Calculated properties

[vdW-DF-cx] hexagonal Mg₆CoSn₂ in P6̄2m, Sn_Mg⁰ center (13-fold site), 27-atom cell: density of states within about 0.4 eV of the Fermi level = 0.408 states/eV per atom, spin polarisation near the Fermi level = -2.91 %, largest spin moment on one atom = 0.795 μB
[r2SCAN+D3(BJ)] CuGeO3 in P21/c, (010) surface, 10.1 Å film: ionization energy = 6.94 eV
[hybrid DFT (HSE06)] tetragonal Fe₈Co₅Ni₃ in P4mm, Ru_Fe center (site 8 of 8), 12.5% Ru: density of states within about 0.4 eV of the Fermi level = 0.291 states/eV per atom, spin polarisation near the Fermi level = -22.39 %, net spin moment of the cell = 36.77 μB, largest spin moment on one atom = 3.444 μB
[DFT-PBEsol] In2VFCl4 in P4/mmm: volume = 25.0 Å³/atom